Computed values

Calculations on Eu3Rh8B6 (Fmmm) with DFT (r2SCAN) yield a maximum ρλ over the transport axes of 27.8 ×10⁻¹⁶ Ω m² and a transport spin polarisation of -38 %.
Calculations on Nd3MnBi5 (P63/mcm, No. 193) with r2SCAN+rVV10 yield a maximum ρλ over the transport axes of 52.0 ×10⁻¹⁶ Ω m² and a transport spin polarisation of -28 %.
With DFT (r2SCAN), we obtain for Ti3GaC2 MAX phase a maximum ρλ over the transport axes of 62.6 ×10⁻¹⁶ Ω m².
With DFT (r2SCAN), we obtain for V2Ni3 (Cmcm, No. 63) a maximum ρλ over the transport axes of 44.6 ×10⁻¹⁶ Ω m².